DFT results

monoclinic HfO2 in P21/c, Ba on Hf's site next to a vacancy of O, charge +1, spin 1/2, on the O site with 3 Hf at a mean 2.08 Å, about C1 symmetry, nucleus: Hf with 7 O at 2.05 to 2.26 Å, 2.25 Å from the atom with the most spin by HSE06 (remark: this charge is never the stable one; the isotropic part lacks core polarization) → isotropic hyperfine coupling constant of ¹⁷⁷Hf -11.5 MHz, axial part (A∥ − A_iso)/2 of the ¹⁷⁷Hf hyperfine tensor 0.33 MHz
ordered Hf0.5Zr0.5O2 in #7, La_Zr–H_i complex, polar orthorhombic phase, Hf and Zr in alternate (001) planes, charge +1, spin 1/2, about C1 symmetry, nucleus: Hf with 7 O at 2.01 to 2.28 Å, 4.01 Å from the atom with the most spin by DD-PBE0 on HSE06 geometries (remark: a lower, rearranged state exists; the isotropic part lacks core polarization) → isotropic hyperfine coupling constant of ¹⁷⁷Hf 16.1 MHz, axial part (A∥ − A_iso)/2 of the ¹⁷⁷Hf hyperfine tensor 5.08 MHz